DFT results

Calculations on TiCo₂NiSi₅ (titanium cobalt nickel silicide) (P3m1, #156) with GFN1-xTB (tight binding) yield a bulk elastic modulus of 103 GPa. With r²SCAN, we obtain for Al2W2O7 (C2/m) (at 10 GPa) a unit-cell parameter a of 6.543 Å, a b of 6.936 Å, a lattice parameter c of 5.079 Å, a D_calc of 7.846 g/cm3, a nearest-neighbor distance averaged over all atoms of 1.799 Å and a shortest center-to-vertex distance in the Al coordination polyhedron of 1.744 Å. Calculations on In₂Ga₅P₅Sb₂ (R3m, #160) (at 1.5 GPa) with GGA-PBEsol yield a mean atomic volume of 23 Å³ per atom. With r²SCAN-L, we obtain for the Zr-Nb-Ga compound ZrNbGa₄ (P6/mmm, #191) (remark: doubtful: it includes the strain energy of another functional's geometry) an E_form of -0.2 eV per atom. With r²SCAN+D3(BJ), we obtain for C8H8BrNO2 (P21) a distance from N to its farthest first-shell neighbor of 1.012 Å. Calculations on PdNi2InSb (P3m1) (+1% biaxial strain in the (0001) plane) with GGA-PBEsol yield a mean atomic volume of 16 Å³ per atom. With r²SCAN, we obtain for lithium gallium nitride (Ia3̄, #206) (remark: without LO-TO splitting) a highest phonon wavenumber at q = 0 (without LO–TO splitting) of 759 cm-1. Calculations on H₃Se₂ (P1, #1) (at 1 GPa) with HSE06+D3 yield a calculated energy band gap of 3.5 eV. Calculations on Fe3C (P6322) with LDA yield a magnetic moment per atom of 1.3 μB/atom. In the lab, Fe3C (cementite, Pnma) shows a saturation moment per atom of 1.2 μB (291 K, average per Fe atom at 18 C). Calculations on Ba3Ag2Sb4 (C2/m) with r²SCAN yield an E_form of -0.9 eV per atom. Calculations on the Ni-Zr-Ti compound Ni₂ZrTi (C2/m, #12) with r²SCAN yield a shortest center-to-vertex distance in the Zr coordination polyhedron of 2.604 Å and a distance from Zr to its farthest first-shell neighbor of 2.694 Å. With BLYP+D3, we obtain for Na₂MgSnS₄ (sodium magnesium tin sulfide) (I4̄2m, #121) a single-crystal elastic constant C11 of 35.61 GPa, a single-crystal elastic constant C12 of 35.75 GPa, a single-crystal elastic constant C13 of 8.15 GPa, a single-crystal elastic constant C33 of 97.39 GPa and a single-crystal elastic constant C44 of 5.15 GPa.